compound, method, remark, 0 K thermochemical limit for the reaction [eV]
the gas-phase dissociative electron attachment e⁻ + LaOCl → LaCl⁻ + O, r2SCAN-D4//ωB97X-D3(BJ), not checked against measurements, 6.73
gas-phase dissociative electron attachment e⁻ + SiH3(iBu) → SiH2(iBu) + H⁻, B2GP-PLYP-D3(BJ)//ωB97X-D3(BJ), not checked against measurements, 3.32